Crystal & Case & Theory & Remark & In 1s binding energy shift in the initial-state approximation, relative to the In mean in the pristine film [eV] & Initial-state In 1s core-level binding energy shift relative to the same atom in the defect-free structure [eV] \\
\hline
amorphous InGaZnO4 of low density (5.24 g/cm³) & In atom (bonded to 5 O; to 6 O without the defect; 3.52 Å from the defect) at an O vacancy (charge 0; the missing O was bonded to 1 Ga and 2 Zn; nearest metals Ga at 1.4 Å, Zn at 1.6 Å, Zn at 2.4 Å, Zn at 3.2 Å and In at 3.5 Å) & r2SCAN & not checked against measurements; a learned potential made the glass; with the core hole its sign may differ & 0.32 & -0.18 \\